First-principles data

According to an optimally tuned hybrid (PBE-based), B3 BeSe has a tuned share of exact exchange at short range of 37.4 % and a spread of the Wannier function that it's tuned on of 2.22 Å².